DFT results

Formula  Symmetry  Case  Functional  Remark  Marcus barrier for electron capture in charge state +3 [eV]  Classical hole-capture energy barrier from the crossing of the configuration-coordinate curves, initial charge +2 [eV]  Marcus barrier height for hole trapping at the defect with charge +2 [eV]
4H-SiC  P6_3mc, hexagonal  F incorporated on the C sublattice paired with a missing C atom, both on k sites of C, spin moment 0 μB in charge state +3 and 1 μB in charge state +2, metastable in charge state +3  DD-r²SCAN  such barriers missed their lab check, and real ones can be far lower  1.62  0.13  0.08